| formula | space group | functional | volume [Å³/atom] |
|---|---|---|---|
| YScO3 | P3m1 | WC | 12.1 |
| CdHgSeTe | #160 | Stillinger-Weber (force field) | 30.7 |
| luzonite AlGa3As4 | P-43m | GGA-PBEsol | 23.0 |
| KLaTi2O6 | #38 | SevenNet-0+D3(BJ) (machine-learned potential) | 12.0 |